Calculated properties

Within DFT (r2SCAN), HfCoNiSi3 (R3m) is found to have a density of states within about 0.2 eV of the Fermi level of 0.313 states/eV per atom. Ga2Al3P3As2 (R3m) was studied in MACE-MPA-0 (machine-learned potential), where its formation energy equals -0.50 eV/atom.